Computed values

a mean-field microkinetic model on rev-vdW-DF2 (worse than guessing on published processes) predicts that thermal ALD of CuAl2 on Al-terminated θ-CuAl2(001) from Cu(hfac)(cod), then Al(CH3)3 (doses: 10 Pa for 2 s then 100 Pa for 10 s, with 5 s purges, cod: 1,5-cyclooctadiene, hfac: hexafluoroacetylacetonate) (remark: this model missed its lab check; the precursor already loosens a ligand as it lands; the model has no sink for the precursor's carbon, so any that stays limits growth; saturation is unsure, as dense layers rebuild the surface; no growth of CuAl2, with solid C favoured; that may be false, as this functional puts deposition too far uphill) has a net Al GPC at 100 °C of 0.00 atoms/nm², a net Cu GPC at 100 °C of 0.00 atoms/nm², a net Al GPC at 200 °C of 0.00 atoms/nm², a net Cu GPC at 200 °C of 0.00 atoms/nm², a net Al GPC at 300 °C of 0.040 atoms/nm² and a net Cu GPC at 300 °C of 0.00 atoms/nm².
a mean-field microkinetic model on r2SCAN+rVV10//rev-vdW-DF2 (worse than guessing on published processes) predicts that a thermal ZrI4/Al(CH3)2Cl/H2 ALD process for ZrAl3 on the Al-terminated (110) face of D0₂₃-type ZrAl3 (doses: 10 Pa for 2 s then 100 Pa for 10 s then 100 Pa for 10 s, with 5 s purges) (remark: this model missed its lab check; saturation is unsure, as dense layers rebuild the surface; no growth of ZrAl3, with solid ZrC favoured; that may be false, as this functional puts deposition too far uphill) has a net Al GPC at 100 °C of 0.14 atoms/nm², a net Zr GPC at 100 °C of 0.045 atoms/nm², a net Al GPC at 200 °C of 0.012 atoms/nm² and a net Zr GPC at 200 °C of 0.0056 atoms/nm².
a mean-field microkinetic model on r2SCAN+rVV10//rev-vdW-DF2 (worse than guessing on published processes) predicts that thermal ALD of CuAl on Al/Cu-terminated η2-CuAl(001) (axes b < c < a) from Cu(P(CH3)3)Cp, then Al(CH3)2Cl, then H2 (doses: 10 Pa for 2 s then 100 Pa for 10 s then 100 Pa for 10 s, with 5 s purges) (remark: this model missed its lab check; the precursor already loosens a ligand as it lands; the model has no sink for the precursor's carbon, so any that stays limits growth; saturation is unsure, as dense layers rebuild the surface; the cycles deposit an excess of the co-reactant's metal, off the film's composition, with solid C favoured; the amount may depend on the film's assumed reach; the co-reactant alone keeps depositing its own metal) has a net Al GPC at 400 °C of 57 atoms/nm² and a net Cu GPC at 400 °C of 19 atoms/nm².
a mean-field microkinetic model on r2SCAN+rVV10//rev-vdW-DF2 (worse than guessing on published processes) gives thermal-mode ALD of NiAl, step 1 Ni(CO)4, step 2 Al(CH3)3, on the Al-terminated NiAl(100) growth surface (doses: 10 Pa for 2 s then 100 Pa for 10 s, with 5 s purges) (remark: this model missed its lab check; growth from the precursor alone may be false; the model has no sink for the precursor's carbon, so any that stays limits growth; saturation is unsure, as dense layers rebuild the surface; no growth of NiAl, with solid C favoured; that may be false, as this functional puts deposition too far uphill; the co-reactant alone keeps depositing its own metal; the precursor alone deposits more if its residues can form a compound) a net Al GPC at 300 °C of 0.78 atoms/nm² and a net Ni GPC at 300 °C of 0.00 atoms/nm².
a mean-field microkinetic model on optB88-vdW//rev-vdW-DF2 (worse than guessing on published processes) predicts that thermal ALD of RuAl on Al/Ru-terminated RuAl(110) from Ru(Me-amd)2(CO)2, then Al(C2H5)3 (doses: 10 Pa for 2 s then 100 Pa for 10 s, with 5 s purges, Me-amd: N,N'-dimethylacetamidinate) (remark: this model missed its lab check; the precursor already loosens a ligand as it lands; the model has no sink for the precursor's carbon, so any that stays limits growth; the cycles deposit an excess of the co-reactant's metal, with solid C favoured; the co-reactant alone keeps depositing its own metal) has a net Al GPC at 300 °C of 3.9 atoms/nm², a net Ru GPC at 300 °C of 0.00 atoms/nm², a net Al GPC at 400 °C of 80 atoms/nm² and a net Ru GPC at 400 °C of 0.00 atoms/nm².
a mean-field microkinetic model on optB88-vdW//rev-vdW-DF2 (worse than guessing on published processes) predicts that thermal ALD of Ni2Al3 on Al-terminated Ni2Al3(10-11) from Ni(iPr-dad)2, then AlH3(N(CH3)3) (doses: 10 Pa for 2 s then 100 Pa for 10 s, with 5 s purges, iPr-dad: 1,4-diisopropyl-1,4-diazabutadiene) (remark: this model missed its lab check; the precursor already loosens a ligand as it lands; the model has no sink for the precursor's carbon, so any that stays limits growth; the cycles deposit an excess of the co-reactant's metal, with solid AlN favoured; the co-reactant alone keeps depositing its own metal) has a net Al GPC at 200 °C of 110000 atoms/nm², a net Ni GPC at 200 °C of 0.00 atoms/nm², a net Al GPC at 300 °C of 1.1e+06 atoms/nm², a net Ni GPC at 300 °C of 0.00 atoms/nm², a net Al GPC at 400 °C of 1.3e+06 atoms/nm² and a net Ni GPC at 400 °C of 0.00 atoms/nm².
a mean-field microkinetic model on r2SCAN+rVV10//rev-vdW-DF2 (worse than guessing on published processes) predicts that thermal ALD of CoAl on Al/Co-terminated CoAl(110) from Co(acac)3, then Al(CH3CH(CH2)CH3)3 (doses: 10 Pa for 2 s then 100 Pa for 10 s, with 5 s purges, acac: acetylacetonate) (remark: this model missed its lab check; the model has no sink for the precursor's carbon, so any that stays limits growth; the slab's lower magnetic state isn't used; no growth of CoAl, with solid Al2O3 favoured; that may be false, as this functional puts deposition too far uphill) has a net Al GPC at 200 °C of 0.048 atoms/nm² and a net Co GPC at 200 °C of 0.00 atoms/nm².